- Cl2 adsorption on Ge(100)-2×1 with a single Cl on each atom of every dimer, coverage 0.78 per nm², intact: RPBE-D3//r²SCAN+rVV10 (remark: not checked against measurements; at best metastable, as a reacted form is lower in r2SCAN+rVV10) adsorbate binding energy Eb (more negative = stronger binding) -0.13 eV
- amorphous InGaZnO4, Ga atom (bonded to 4 O; 2.07 Å from the defect) at an O vacancy (charge +2; the missing O was bonded to 1 Ga and 3 Zn; nearest metals Zn at 2.1 Å, Zn at 2.1 Å, Ga at 2.1 Å, Zn at 2.3 Å and Ga at 3.1 Å): DFT-r2SCAN (remark: not checked against measurements; a learned potential made the glass; without the cell's charged background, about 0.2 eV higher per unit of positive charge; with the core hole its sign may differ) initial-state ΔBE(Ga 1s) vs. the Ga mean in the defect-free film -0.04 eV, Ga 1s binding energy shift in the initial-state approximation, relative to the same atom without the defect 0.12 eV
- a-In–Ga–Zn–O with cation ratio In:Ga:Zn = 3:2:1, In atom (neighbours O at 2.07, 2.13, 2.26 and 2.29 Å; nearest metal Zn at 2.93 Å; 1.61 Å from the defect) with the most spin in its sphere at an O vacancy (charge +1; the missing O was bonded to 3 In and 1 Ga; nearest metals In at 1.6 Å, Ga at 2.0 Å, In at 2.5 Å, In at 2.7 Å and Zn at 3.3 Å): LAK on r²SCAN geometries (remark: a learned potential made the glass; it may ionize in a larger cell; this form is never the stable one in HSE06) s-projected atomic spin population (PAW sphere) 0.102 electrons, p-orbital spin population in the atom's PAW sphere 0.028 electrons, local d spin magnetization in the PAW sphere -0.002 electrons
- clean Cu(111) surface, reaction Hf(NMe2)4 → C8H23HfN4* + H* (by C-H scission; Hf(NMe2)4 = tetrakis(dimethylamido)hafnium) at a full inhibitor layer of methanethiol (bound by MeSH → CH3S* + ½ H2; 6.1 per nm²), 1.48 nm² cell: rev-vdW-DF2//r²SCAN+rVV10 (remark: not checked against measurements; other bonds change too; the inhibitors move aside, over an unknown barrier) reaction energy to the adsorbed products, relative to the separated reactants 0.35 eV